Simulation summary

amorphous InGaZnO4 of low density (5.53 g/cm³), In atom (bonded to 6 O; 2.79 Å from the defect) at interstitial H (charge +1; as a hydroxyl; nearest metals Zn at 2.5 Å, Ga at 2.7 Å, In at 2.8 Å, Zn at 2.9 Å and Zn at 3.0 Å) by DFT (r2SCAN) (remark: not checked against measurements; a learned potential made the glass; without the cell's charged background, about 0.2 eV higher per unit of positive charge; with the core hole its sign may differ) → ΔEB(In 1s, initial state) with respect to the pristine-film In average 0.86 eV, In 1s binding energy shift without final-state effects, relative to the same atom in the absence of the defect 0.39 eV